low-density non-crystalline InGaZnO4 (mass density 5.53 g/cm³), O atom (bonded to 1 In and 2 Zn; 3.51 Å from the defect) at interstitial H (charge -1; as a hydroxyl; nearest metals Zn at 2.5 Å, Zn at 2.5 Å, Zn at 2.7 Å, Zn at 3.2 Å and Zn at 3.6 Å) | HSE06 on r²SCAN geometries (remark: such values missed their lab check; a learned potential made the glass; it may ionize in a larger cell; metals trap two of the electrons, and in HSE06 such forms are almost never as stable as charge +1; includes a lasting rearrangement of the glass) | quadrupole coupling C_Q of ¹⁷O: 4.60 MHz